DFT results

crystal & symmetry & system & functional & remark & result & lab value \\
\hline
Hf4AgIn & C2/m & - & rSCAN & - & density of states within about 0.2 eV of the Fermi energy 0.460 states/eV per atom & - \\
LiRbO(112̄0) & P6₃/mmc, #194 & 6.8 Å thin film & r2SCAN+rVV10 & - & E_vac − E_VBM 2.0 eV & - \\
Hg₂Mg₆Cd₂S₈TeSe & Pm, #6 & - & GGA-PBEsol & - & hole effective mass (harmonic mean over directions) 0.339 m_0; alloy formation enthalpy from the Pm parent compounds Cd₂Hg₈S₈TeSe and Cd₂Mg₈S₈TeSe -0.983 meV/atom & - \\
WZnO₄ & P2/c, #13 & substitutional Al on the Zn site (Al_Zn), 1 of 4 replaced & GGA-PBEsol & - & a-axis length 4.604 angstrom; unit-cell parameter b 5.650 angstrom; c 4.932 angstrom; average bond length at the dopant site (6 nearest neighbors) 1.947 angstrom; relative change in mean atomic volume -2.490 % & - \\
HfZrN2Cl2 & C2/m & - & rev-vdW-DF2 & - & hole effective mass (harmonic mean over directions) 0.953 m_0 & - \\
WTaSe₄ & P6̄m2, #187 & substitutional As on the Se site (As_Se) (next to 3 W), +0.5% equibiaxial strain parallel to (0001), As doping level 25% & GGA-PBEsol & - & density of states within about 0.4 eV of the Fermi energy 0.624 states/eV per atom & - \\
WTiO₅(100) & Pmn2₁, #31 & 3.8 Å thin film & revPBE & - & E_vac − E_VBM 6.7 eV & - \\
BaTiTe3 & P63/mmc & - & LAK & doubtful: it includes the strain energy of another functional's geometry & formation enthalpy -1.1 eV/atom & - \\
ordered PtSi₀.₂₅Ge₀.₇₅ & Pm, #6 & - & PET-OMat-S (machine-learned potential) & - & bulk modulus 149 GPa & - \\
ordered Si₀.₅Ge₀.₅ & Fm3̄m, #225 & - & GGA-PBEsol & - & bulk modulus 92 GPa & - \\
Ti₂ZrPb₃O₉ & Cm, #8 & substitutional N on the O site (N_O) (site 3 of 6), 1 of 18 replaced & DFT-LDA & - & energy of substitution 5.2 eV & - \\
Al₃Ga₂P₃As₂(010) & Cm, #8 & 5.9 Å thin film & GGA-PBE & - & calculated E_gap 0.4 eV & - \\
Mg₈Te₃SSe₄ & R3̄m, #166 & - & mBJ & - & electron effective mass 0.30 m_0 & - \\
InSb(110) & - & 11.5 Å thin film & GGA-PBEsol & - & mean nearest-neighbour distance 2.813 angstrom; slab thickness between the outermost nuclei 9.777 angstrom; smallest interatomic separation 2.794 angstrom & - \\
CuAu-ordered GaP₀.₅As₀.₅ & - & neutral P self-interstitial (Pᵢ), pure-element reservoirs, 32-atom supercell & PET-OMat-S (machine-learned potential) & - & E_form 2.9 eV & - \\
shandite Sn₂Ni₃S₂ & - & neutral vacancy on the S sublattice (V_S), 28-atom simulation cell & optB88-vdW & - & density of states within about 0.4 eV of the Fermi energy 0.534 states/eV per atom & - \\
CuPt-ordered InGaSb2 & R3m & neutral Ga-on-Sb antisite (next to 1 Ga and 3 In), 28-atom cell & HSE & - & maximum atom-resolved spin moment 0.000 μB & - \\
TiSiO4 & F-43m & - & r²SCAN & - & calculated widest band gap in the vicinity of the Fermi level 4.610 eV; calculated energy of the lowest unoccupied state relative to the highest occupied state 4.610 eV & - \\
IrRhO₄(100) & Cmmm, #65 & 12.8 Å thin film & r²SCAN & - & density of states within about 0.2 eV of the Fermi energy 0.648 states/eV per atom & - \\
α-La₂S₃(010) & - & 8.2 Å thin film & PBEsol+D3 & doubtful: it includes the strain energy of another functional's geometry & surface formation energy 1.2 J/m² & - \\
NiPdPtCo(110) & P4mm, #99 & 5.6 Å thin film & PET-OMat-S (machine-learned potential) & - & surface formation energy 2.0 J/m² & - \\
Al4GeO8 & C2/m & (001) surface, 15.2 Å film & GGA-PBE & - & electron affinity χ 4.7 eV & - \\
SnZrSSe₃ & P3m1, #156 & substitutional Sb on the Sn site (Sb_Sn), 1 of 4 replaced & MACE-MPA-0+D3(BJ) (machine-learned potential) & - & energy of substitution 0.6 eV & - \\
HfTiW2O8 & P1 & - & r²SCAN & - & density of states within about 0.4 eV of the Fermi energy 0.436 states/eV per atom; alloy formation enthalpy from the Pc parent compounds HfWO₄ and TiWO₄ 2.966 meV/atom & - \\
ordered Mg₀.₅Zn₀.₅O & P3m1, #156 & neutral vacancy on the Zn sublattice (V_Zn) (site 1 of 2), pure-element reservoirs, 32-atom supercell & GGA-PBE & - & E_form 5.4 eV & - \\
LiSi₂N₃(110) & Cmc2₁, #36 & 4.6 Å thin film & r²SCAN & - & calculated smallest valence-to-conduction band gap at the same k-point 4.001 eV & - \\
InGaS2 & - & sheet & PET-MAD-S 1.6 (machine-learned potential) & - & highest Gamma-point phonon wavenumber of the calculated cell 344.0 cm⁻¹; alloy formation energy referenced to the corresponding GaS and InS sheets 16.31 meV/atom & - \\
ZrGeO₄ & F222, #22 & substitutional As on the O site (As_O) (3-fold site), biaxially strained by +1.5% in the ordered crystal's own (110) plane, 1 out of 20 & r²SCAN & - & net spin magnetic moment per cell 1 μB; maximum atom-resolved spin moment 0.342 μB & - \\
InP & - & neutral interstitial Li (Liᵢ), 32-atom supercell, P-rich conditions & GGA-PBEsol & - & E_form 0.1 eV & - \\
iron pyrite (FeS₂) & - & - & GGA-PBEsol & - & a-axis length 5.328 angstrom; volumetric mass density 5.268 g/cc; mean nearest-neighbour distance 2.191 angstrom; smallest interatomic separation 2.176 angstrom & a = 5.417 Å (pyrite), density 5 g/cm³ (pyrite, specific gravity) \\
α-Sr3P2O8 & R-3m & - & r²SCAN & - & calculated widest band gap in the vicinity of the Fermi level 6.436 eV; calculated energy of the lowest unoccupied state relative to the highest occupied state 6.436 eV & - \\
GaIn₅As₂P₄ & P1, #1 & - & PET-OMat-S (machine-learned potential) & - & Voigt–Reuss–Hill shear modulus 31.20 GPa; Hill-averaged Young's modulus 79.04 GPa; highest Gamma-point phonon wavenumber of the calculated cell 321.0 cm⁻¹; alloy formation enthalpy from the Cc parent compounds Ga₃AsP₂ and In₃AsP₂ 7.633 meV/atom; polycrystalline Poisson's ratio ν (Hill average) 0.267; empirically estimated Vickers hardness 4.711 GPa & - \\